MgSiO3 post-perovskite (Cmcm), Re substituting for Mg, 25% Re
functional: r²SCAN+D3(BJ)
M_tot per cell: 1 Bohr magnetons
maximum site-projected spin moment: 0.539 Bohr magnetons

Ti4AgAl5 (P4/mmm), neutral titanium vacancy defect (site 2 of 2), 40-atom cell, from the pure elements
functional: vdW-DF3-opt1
remark: doubtful: it includes the strain energy of another functional's geometry
defect formation energy: 1.77 eV

PtAu3 (P4/mmm)
functional: r2SCAN
ΔHf: 0.02 eV/atom

W2RuNi2Si4 (P3m1)
functional: PBEsol
remark: without LO-TO splitting
highest phonon wavenumber at q = 0 (without LO–TO splitting): 355 cm^-1

MgHgZn4Te6 (P3m1), gold on the magnesium site, 1 in 4
functional: r²SCAN+rVV10
remark: doubtful: the moment doesn't fit the electron count, so bands are partly filled on this k-mesh
M_tot per cell: 0.517 Bohr magnetons
maximum site-projected spin moment: 0.079 Bohr magnetons

Ag6Al, (101) slab, about 9 Å thick ({771} on the underlying cubic axes)
functional: HISS
calculated electronic band gap: 0.00 eV

Pt4Zn3Ga (C2/m), thallium on the gallium site, 1 in 4
functional: PBEsol
substitutional energy: 1.97 eV

Ag4Cu2Ni3 (Cm)
functional: PET-OMat-S (machine-learned potential)
shear sound speed (polycrystalline): 1.828 km/s
ΘD (elastic): 254.5 K

BaSr2GaO4F (I4/mcm), lead on the gallium site, 1 in 4
functional: r2SCAN
M_tot per cell: 1 Bohr magnetons
maximum site-projected spin moment: 0.182 Bohr magnetons

IrCo3Ni (R3m), (11-20) face, 6.4 Å film
functional: PBEsol
mean nearest-neighbor separation: 2.372 Å
slab thickness between the outermost nuclei: 5.120 Å
minimum distance between any two atoms: 2.307 Å

RbKBi2O4 (C2), (100) face, 6.5 Å film
functional: HISS+SOC
calculated smallest direct gap: 3.743 eV

AgAl (Fmm2), gold on the silver site (site 2 of 4), 1 in 12
functional: r²SCAN+SOC
electronic density of states near the Fermi level (within about 0.4 eV): 0.333 states/eV per atom